Computed values

Crystal; System; Method; Upward displacement of the departing fragment at t = 9.24 fs [Å]; Upward displacement of the departing fragment at t = 19.11 fs [Å]; Upward displacement of the departing fragment at t = 29.6 fs [Å]; Upward displacement of the departing fragment at t = 40.8 fs [Å]; Upward displacement of the departing fragment at t = 52.83 fs [Å]; Upward displacement of the departing fragment at t = 65.39 fs [Å]
initially clean Al(111) with 1.2 H atoms added per nm²; recoil ejection of AlH from the surface, kick along the outward normal to the group AlH as a whole, which has 9 Al-Al and 2 H-Al bonds to the surface and whose Al lies 0.86 Å below the highest atom, 0.83 nm² cell at 0 K, one trajectory after a recoil of 4.734 eV, the departing fragment being the kicked atoms with any ligands that hung on them, less any that have broken away; r2SCAN molecular dynamics; 0.52; 1.04; 1.56; 2.06; 2.57; 3.05